Simulation summary

wurtz-stannite Cu$_2$CdSiS$_4$ (+1.5% biaxial strain in the (010) plane) was studied in r2SCAN meta-GGA, where its E(ε) − E(0) equals 3.481 meV per atom and its average of the two in-plane principal stresses (tension taken as positive) equals 2.007 GPa.
Sn$_2$Ge$_3$SSe$_4$ (R3m) (+2.4% biaxial strain in the (10-10) plane) was studied in MACE-MPA-0 (machine-learned potential), where its E(ε) − E(0) equals 3.359 meV per atom and its average of the two in-plane principal stresses (tension taken as positive) equals 0.887 GPa.
Within PET-OMat-S (machine-learned potential), Co$_5$Ga$_4$Al (P4/mmm) (+0.75% uniaxial strain along [110]) is found to have an E(ε) − E(0) of 0.373 meV per atom and a uniaxial stress (+ tensile, − compressive) of 1.373 GPa.
Within MACE-MPA-0 (machine-learned potential), MnPt$_9$Au$_2$ (P4/mmm) (+1.5% biaxial strain in the (100) plane) is found to have an E(ε) − E(0) of 3.625 meV per atom and an average of the two in-plane principal stresses (tension taken as positive) of 2.333 GPa.
MgPb3Sn2Se6 (P3m1) (-2% uniaxial strain along [11-20]) was studied in DFT (PBEsol), where its E(ε) − E(0) equals 2.010 meV per atom and its uniaxial stress (+ tensile, − compressive) equals -1.203 GPa.
Within MACE-MPA-0 (machine-learned potential), V$_3$W$_5$ (Im$\bar{3}$m) (+2.4% uniaxial strain along [111]) is found to have an E(ε) − E(0) of 5.570 meV per atom and a uniaxial stress (+ tensile, − compressive) of 4.927 GPa.
Within MACE-MPA-0 (machine-learned potential), CrSn2O6 (P42/mnm) (-1.6% uniaxial strain along [110]) is found to have an E(ε) − E(0) of 2.427 meV per atom and a uniaxial stress (+ tensile, − compressive) of -4.464 GPa.
YScSe (P4/nmm) (+1.6% biaxial strain in the (001) plane, other dimensions held) was studied in MACE-MPA-0 (machine-learned potential), where its E(ε) − E(0) equals 6.411 meV per atom and its average of the two in-plane principal stresses (tension taken as positive) equals 2.808 GPa.
Within DFT (PBEsol), Ti3Re8Al (P3m1) (+1.5% biaxial strain in the (0001) plane) is found to have an E(ε) − E(0) of 8.755 meV per atom and an average of the two in-plane principal stresses (tension taken as positive) of 5.898 GPa.
Within EAM (force field), TiWMoCo (Imm2) (+0.5% uniaxial strain along [010]) is found to have an E(ε) − E(0) of 0.272 meV per atom and a uniaxial stress (+ tensile, − compressive) of 1.153 GPa.
Cd$_6$LaSc (P4/mmm) (+1.6% biaxial strain in the (001) plane) was studied in PET-OMAD-S (machine-learned potential), where its E(ε) − E(0) equals 1.761 meV per atom and its average of the two in-plane principal stresses (tension taken as positive) equals 0.798 GPa.
L10 TiRh (+4.5% shear strain between [100] and [001]) was studied in MACE-MPA-0 (machine-learned potential), where its E(ε) − E(0) equals 4.570 meV per atom and its stress in shear equals 2.208 GPa.
Within MACE-MPA-0 (machine-learned potential), delafossite AgAlO$_2$ (R$\bar{3}$m) (-2.4% uniaxial strain along [1-100]) is found to have an E(ε) − E(0) of 5.296 meV per atom and a uniaxial stress (+ tensile, − compressive) of -6.242 GPa.
Within SevenNet-l3i5+D3(BJ) (machine-learned potential), CS$_2$ (Pa$\bar{3}$) (-1.6% biaxial strain in the (001) plane) is found to have an E(ε) − E(0) of -0.044 meV per atom and an average of the two in-plane principal stresses (tension taken as positive) of 0.061 GPa.
Within DFT (PBEsol), Mg$_2$Ir$_2$Ga$_3$ (C2/m) (-2.4% biaxial strain in the (001) plane) (remark: doubtful) is found to have an E(ε) − E(0) of 9.040 meV per atom.
Within PET-OMAD-S (machine-learned potential), R-phase NiTi (P$\bar{3}$) (+3.38% shear strain between [0001] and [1-100]) is found to have an E(ε) − E(0) of 1.506 meV per atom and a stress in shear of 1.103 GPa.
HfZr$_2$S$_5$Te (P1) (-2% biaxial strain in the (001) plane) was studied in rev-vdW-DF2, where its E(ε) − E(0) equals 8.933 meV per atom and its average of the two in-plane principal stresses (tension taken as positive) equals -2.969 GPa.
Within DFT-LDA, Mg2SnS4 (I-42m) (+3.6% biaxial strain in the (100) plane, other dimensions held) is found to have an E(ε) − E(0) of 12.41 meV per atom and an average of the two in-plane principal stresses (tension taken as positive) of 2.146 GPa.
Ni5Ag3In4 (P3m1) (+4.5% uniaxial strain along [11-20]) was studied in DFT (PBEsol) (remark: doubtful), where its E(ε) − E(0) equals 3.226 meV per atom.
TaVSi$_2$As$_2$ (P4mm) (+3.6% biaxial strain in the (110) plane, other dimensions held) was studied in PET-OMAD-S (machine-learned potential), where its E(ε) − E(0) equals 43.85 meV per atom and its average of the two in-plane principal stresses (tension taken as positive) equals 11.92 GPa.
Within PET-MAD-S 1.6 (machine-learned potential), Co$_3$Ir$_2$Si$_5$ (C2/m) (-1.6% uniaxial strain along [100]) is found to have an E(ε) − E(0) of 2.007 meV per atom and a uniaxial stress (+ tensile, − compressive) of -3.242 GPa.
Within CHGNet 0.3.0 (machine-learned potential), Sc$_2$MnCuSi$_4$ (Amm2) (-2.4% biaxial strain in the (001) plane) is found to have an E(ε) − E(0) of 13.16 meV per atom and an average of the two in-plane principal stresses (tension taken as positive) of -6.249 GPa.
Cr$_3$Co (Pm$\bar{3}$n) (-0.8% uniaxial strain along [001]) was studied in DFT (PBEsol), where its E(ε) − E(0) equals 0.997 meV per atom and its uniaxial stress (+ tensile, − compressive) equals -3.541 GPa.
Within SevenNet-l3i5 (machine-learned potential), C38-type MnAlGe (-0.75% biaxial strain in the (001) plane) is found to have an E(ε) − E(0) of 1.139 meV per atom and an average of the two in-plane principal stresses (tension taken as positive) of -1.629 GPa.
Within PET-OMat-S (machine-learned potential), ilmenite-type LiNbO$_3$ (+0.75% uniaxial strain along [1-100]) is found to have an E(ε) − E(0) of 0.243 meV per atom and a uniaxial stress (+ tensile, − compressive) of 0.921 GPa.
Within PET-OMat-S (machine-learned potential), Hf$_6$PtSn (P$\bar{3}$) (+4.5% biaxial strain in the (0001) plane) is found to have an E(ε) − E(0) of 45.92 meV per atom and an average of the two in-plane principal stresses (tension taken as positive) of 7.413 GPa.
Cs2KRbMg2Cd2Sb4 (Fmm2) (+2.4% uniaxial strain along [100]) was studied in PET-OMAD-S (machine-learned potential), where its E(ε) − E(0) equals 2.182 meV per atom and its uniaxial stress (+ tensile, − compressive) equals 0.860 GPa.
Within DFT (PBEsol), Hg$_5$SeTe$_4$ (I$\bar{4}$m2) (+5.4% shear strain between [001] and [110]) is found to have an E(ε) − E(0) of 5.995 meV per atom and a stress in shear of 1.068 GPa.
GeSi$_3$C$_3$Sn (P3m1) (-3% uniaxial strain along [0001], other dimensions held) was studied in DFT (PBEsol) (remark: doubtful), where its E(ε) − E(0) equals 12.83 meV per atom.
Within SevenNet-l3i5 (machine-learned potential), Hf$_2$Zr$_3$N$_4$ (P$\bar{3}$m1) (+1.5% biaxial strain in the (0001) plane) is found to have an E(ε) − E(0) of 7.292 meV per atom and an average of the two in-plane principal stresses (tension taken as positive) of 5.737 GPa.
SrLa$_2$Cu$_3$Ag$_3$ (P$\bar{6}$2m) (+0.8% uniaxial strain along [11-20]) was studied in PET-MAD-S 1.6 (machine-learned potential), where its E(ε) − E(0) equals 0.150 meV per atom and its uniaxial stress (+ tensile, − compressive) equals 0.309 GPa.
Within SG4, CaZrSiGeO$_7$ (P1) (-1.6% biaxial strain in the (001) plane) is found to have an E(ε) − E(0) of 4.730 meV per atom and an average of the two in-plane principal stresses (tension taken as positive) of -3.415 GPa.